{"compound": "RhAg8", "space_group": "I4/mmm", "system": "(100) surface, 8.5 Å film", "method": "HSE12s", "calculated band gap [eV]": 0.00}
{"compound": "rhombohedral Ba₆Sr₈Ca(0001) surface", "space_group": "R3̄", "system": "8.5 Å film", "method": "r2SCAN meta-GGA", "calculated band gap [eV]": 0.00}
{"compound": "tetragonal Mn₂B(1 0 0) surface", "space_group": "I4/mcm", "system": "5.0 Å film", "method": "DFT-LDA", "remark": "doubtful", "calculated band gap [eV]": 0.00, "experiment": "bulk Mn2B (phase not stated): band gap = 0 eV (a metal, no gap)"}
{"compound": "Hf6InN", "space_group": "R-3", "system": "(11-20) surface, 8.4 Å film", "method": "DFT (PBEsol)", "calculated band gap [eV]": 0.00}
{"compound": "trigonal MnFe₃Se₄F₄", "space_group": "P3m1", "method": "r²SCAN+rVV10", "calculated band gap [eV]": 0.00}
{"compound": "cubic Au₂Al(1 1 0) surface", "space_group": "Fm3̄m", "system": "12.7 Å film", "method": "HSE06 hybrid DFT", "calculated band gap [eV]": 0.00, "experiment": "bulk Au2Al (phase not stated): band gap = 0 eV (metallic, no gap)"}
{"compound": "monoclinic LuBiO₄", "space_group": "P2₁/c", "method": "DFT (PBEsol)", "calculated band gap [eV]": 0.61}
{"compound": "hexagonal CaNbB₄(112̄0) surface", "space_group": "P6/mmm", "system": "9.3 Å film", "method": "SOGGA", "calculated band gap [eV]": 0.00}